Calculated properties

PBEsol predicts that LaLuNb₂S₈ (I4̄, tetragonal) has a formation energy per atom of -1.27 eV/atom.
HSE06 gives Ge₂SnTe₂S₂ (Cm, monoclinic) a formation energy per atom of -0.11 eV/atom.
PBEsol predicts that NiPt₃ (Pmmm, orthorhombic) has a formation energy per atom of -0.02 eV/atom.
rVV10 gives Hf₄PdAl (I422, tetragonal) a formation energy per atom of -0.33 eV/atom.
optPBE-vdW gives Nb₃Ru₆In₂Ga (Immm, orthorhombic) a formation energy per atom of -0.31 eV/atom.
MACE-MPA-0 (machine-learned potential) gives WMoCo₂ (Cmmm, orthorhombic) a formation energy per atom of 0.06 eV/atom.
PBEsol predicts that Ti₂N₂O (C2/m, monoclinic) has a formation energy per atom of -1.99 eV/atom.
SCAN+rVV10 gives TaSnSe₂ (P6̄m2, hexagonal) a formation energy per atom of -0.63 eV/atom.
RPA@r2SCAN gives Ru₂Rh (I4/mmm, tetragonal) a formation energy per atom of 0.05 eV/atom.
r2SCAN predicts that Cd3BeS3Te (R3m) has a formation energy per atom of -0.75 eV/atom.
PBEsol predicts that CsRbLi₂Hg₂Se₄ (Cmm2, orthorhombic) has a formation energy per atom of -0.87 eV/atom.
SevenNet-0+D3(BJ) (machine-learned potential) predicts that Ga₂S₅ (C2/m, monoclinic) has a formation energy per atom of -0.42 eV/atom.
HSE06 gives Ta3Nb3Pt2 (Pmm2) a formation energy per atom of -0.51 eV/atom.
r2SCAN gives NaInRuH₆ (P312, trigonal) a formation energy per atom of -0.15 eV/atom.
HSE06 predicts that SrLaPd6Au4 (Immm) has a formation energy per atom of -0.64 eV/atom.
LDA predicts that In4AlP5 (I-4m2) (remark: doubtful: it includes the strain energy of another functional's geometry) has a formation energy per atom of -0.27 eV/atom.
r2SCAN predicts that V₄ZnInN₂ (P6̄m2, hexagonal) has a formation energy per atom of -0.71 eV/atom.
r2SCAN+D3(BJ) gives RuGe₂ (I4/mcm, tetragonal) a formation energy per atom of -0.11 eV/atom.
HSE06 predicts that Hf₂PdH₂ (I4/mmm, tetragonal) has a formation energy per atom of -0.59 eV/atom.
optB88-vdW gives LaPdZn₂ (R3m, rhombohedral) a formation energy per atom of -0.55 eV/atom.
vdW-DF-cx predicts that TiPtSi (P6₃mc, hexagonal) (remark: doubtful: it includes the strain energy of another functional's geometry) has a formation energy per atom of -0.95 eV/atom.
PBEsol gives Zr₂AgAs₄ (P4̄m2, tetragonal) a formation energy per atom of -0.71 eV/atom.
r2SCAN predicts that LuSbO4 (P2/c) has a formation energy per atom of -2.64 eV/atom.
r2SCAN predicts that MgPb₃SnS₅ (R3m, rhombohedral) has a formation energy per atom of -0.79 eV/atom.